Simulation summary

With MACE-MPA-0 (machine-learned potential), we obtain for P-site S (site 5 of 5) in ordered Ga0.625Al0.375P0.625As0.375 (No. 6) (substitution level 1/10) an energy of substitution of -0.23 eV.
With PET-OMat-S (machine-learned potential), we obtain for Cu-site P in Cu3AsS4 (No. 215) (substitution level 1/12) an energy of substitution of 0.98 eV.
Calculations on Re substituting for Ta in C40 TaSi2 (P6422) (1 in 18) with PET-OMat-S (machine-learned potential) yield an energy of substitution of 0.66 eV.
With r2SCAN+D3(BJ)-ATM, we obtain for S-site O (site 2 of 3) in beta-LaS2 (substitution level 1/32) an energy of substitution of -0.62 eV.
Calculations on C substituting for O in Mg2GeO4 (Fd-3m) (1 in 32) with MACE-MPA-0 (machine-learned potential) yield an energy of substitution of 7.92 eV.
With SevenNet-0 (machine-learned potential), we obtain for Pb substituting for Ge (site 1 of 3) in MgLa2Ir3Ge4 (C222) (1 in 12) an energy of substitution of 1.39 eV.
Calculations on Ti-site Nb in TiMoSi (titanium molybdenum silicide) (No. 157) (substitution level 1/9) with MACE-MPA-0 (machine-learned potential) yield an energy of substitution of 0.25 eV.
Calculations on Li substituting for B (6-fold site) in alpha-B (R-3m) (1 in 48) with LDA (remark: doubtful: it includes the strain energy of another functional's geometry) yield an energy of substitution of 3.83 eV.
With rVV10, we obtain for Mo-site Sb in W2TiMoS8 (tungsten titanium molybdenum sulfide) (No. 156) (substitution level 1/4) an energy of substitution of 5.13 eV.
With optB88-vdW, we obtain for Co substituting for Ta in Ta (Im-3m) (1 in 32) (remark: doubtful: it includes the strain energy of another functional's geometry) an energy of substitution of -0.04 eV.
With r2SCAN, we obtain for In-site Sn (4-fold site) in ordered BaMg2In1.5Ga0.5 (No. 21) (substitution level 1/9) an energy of substitution of -0.36 eV.
Calculations on In-site Pb in chalcopyrite AgInS2 (substitution level 1/8) with LDA (remark: doubtful: it includes the strain energy of another functional's geometry) yield an energy of substitution of 1.35 eV.